Calculated properties

Q: What does ωB97M-V/C-PCM//B3LYP-D4 give for the aqueous cleavage of the Ge-O bond of GeH(SiH3)2-OH (a cluster model of SiGe) by HF2⁻ (3 further explicit waters, etchant at 1 mol/L, associative path) (remark: this method missed its lab check; the change with temperature is unreliable)?
A: The per-bond log10 TST rate (rate in s⁻¹) for 1 M etchant at T = 80 °C is 3.9.

Task: estimate the ωB97M-V/C-PCM//B3LYP-D4 result for the aqueous cleavage of the Ge-O bond of Ge(GeH3)(OH)2-OGeH3 (a cluster model of germanium's native oxide) by OH⁻ (3 further explicit waters, etchant at 1 mol/L, associative path) (remark: this method missed its lab check; the change with temperature is unreliable).
Answer: per-bond log10 TST rate (rate in s⁻¹) for 1 M etchant at T = 80 °C 8.4

Q: What does ωB97M-V/C-PCM//B3LYP-D4 give for the aqueous oxidation of the Ge-H bond of GeH₂(GeH₃)-H (a germanium cluster model) by H₂O₂ with NH₃ (3 additional explicit water molecules, 1 M preassociated etchant, single-step oxidation) (remark: this method missed its lab check; the change with temperature is unreliable; B3LYP-D4 and ωB97M-V disagree, so the saddle may be misplaced; probably too high, as this functional overestimates saddles with a long O-O bond; ωB97M-V's barriers for Ge and SiGe are far above those from measured etch rates)?
A: The per-bond log10 TST rate (rate in s⁻¹) for 1 M preassociated etchant at T = 80 °C is -15.0.

Task: estimate the PBE0-D3(BJ)/SMD//B3LYP-D4 result for the aqueous cleavage of the Si-Ge bond of SiH2(OH)-GeH3 (a cluster model of SiGe) by acid hydrolysis with H3O⁺ (3 further explicit waters, etchant at 1 mol/L, direct path with no adduct) (remark: this method missed its lab check; the change with temperature is unreliable; probably too high, as the hydronium must stay beside the bond; ωB97M-V's barriers for Ge and SiGe are far above those from measured etch rates).
Answer: per-bond log10 TST rate (rate in s⁻¹) for 1 M etchant at T = 80 °C -8.1 and per-bond log10 TST rate (rate in s⁻¹) for 1 M etchant at T = 160 °C -6.0

Q: What does r2SCAN-D4/SMD//B3LYP-D4 give for aqueous-phase rupture of the Sn–O linkage by HCl in a tin-oxo photoresist modeled as the cluster Sn(CH₃)₂(OH)-OSn(OH)₂CH₃ (extra explicit H2O: 3, etchant: 1 mol/L, preassociated, pathway: metal binds incoming ligand first) (remark: this method missed its lab check; the change with temperature is unreliable; the vibrations don't confirm a saddle; a lower path may exist; the metal has fewer neighbors than in many solids, so may react far more easily than its film; the metal may hold too few waters; ωB97M-V's barriers on metals are below measured ones; forms with a further bridge, which can be much lower, were left out)?
A: The per-bond log10 TST rate (rate in s⁻¹) for 1 M preassociated etchant at T = 80 °C is 9.3.

Q: What does LC-ωPBE-D3(BJ)/SMD//B3LYP-D4 give for aqueous-phase Si–O bond scission by H₃PO₄ + H₃O⁺ in the SiO₂ model cluster Si(OSiH₃)₃-OH (associative route in 1 M pre-associated etchant with 3 extra explicit solvent waters) (remark: this method missed its lab check; the change with temperature is unreliable)?
A: The per-bond log10 TST rate (rate in s⁻¹) for 1 M preassociated etchant at T = 80 °C is 1.8 and the per-bond log10 TST rate (rate in s⁻¹) for 1 M preassociated etchant at T = 160 °C is 1.8.

Q: What does ωB97M-V/SMD//B3LYP-D4 give for the reaction in which aqueous H₂O₂ oxidizes the germanium–germanium bond of the GeH(GeH₃)(SiH₃)-GeH₃ cluster model for SiGe (one-step oxidation, [etchant] = 1 M, 3 extra explicit H2O) (remark: this method missed its lab check; ωB97M-V's barriers for Ge and SiGe are far above those from measured etch rates)?
A: The per-bond log10 TST rate (rate in s⁻¹) for 1 M etchant at T = 25 °C is -17.5 and the log k2 (Eyring, per bond, k2 in M⁻¹ s⁻¹, 25 °C, infinite dilution) is -17.5.

Task: estimate the DLPNO-CCSD(T)/CBS//B3LYP-D4 plus ωB97M-V/SMD solvation result for the aqueous cleavage of the Si-Si bond of SiH(SiH3)F-SiH3 (a cluster model of silicon) by NH2O⁻ (3 further explicit waters, etchant at 1 mol/L, associative path) (remark: this method missed its lab check; the change with temperature is unreliable).
Answer: per-bond log10 TST rate (rate in s⁻¹) for 1 M etchant at T = 80 °C 3.8